Simulation summary

crystal, case, theory, remark, "common logarithm of the net per-site reaction rate in s⁻¹ at 150 °C, competition from other reactions ignored", "common logarithm of the net per-site reaction rate in s⁻¹ at 250 °C, competition from other reactions ignored", "common logarithm of the net per-site reaction rate in s⁻¹ at 350 °C, competition from other reactions ignored"
a-SiO₂ (4.1 OH/nm²), "reaction Mo(MeCp)(CO)2(NO) → Mo(MeCp)(CO)(NO)* + CO (Mo(MeCp)(CO)2(NO) = dicarbonyl(methylcyclopentadienyl)(nitrosyl)molybdenum) at a full inhibitor layer of (dimethylamino)trimethylsilane (bound by SiMe3(NMe2) + H* → SiC3H9* + C2H7N; 2.8 per nm²), less one molecule per cell,, cell footprint 1.45 nm², gas pressure set to 10 Pa", transition-state theory on ωB97M-V//r2SCAN+rVV10, not checked against measurements; an unconfirmed saddle; one patch of a glass that a learned potential made; the slab has a lower form; with estimated vibrations, -10.2, -8.7, -7.6